Calculations on Ti2Fe3Sb2 (R3m, No. 160) with DFT (r2SCAN) yield a largest atomic magnetic moment of 1.53 μB, a μ0M of 0.00 T, a modulus of the electron spin polarization P(EF) of 0.0 % and an energy of the lowest non-ferromagnetic order relative to the ferromagnetic state of -37 meV per magnetic atom.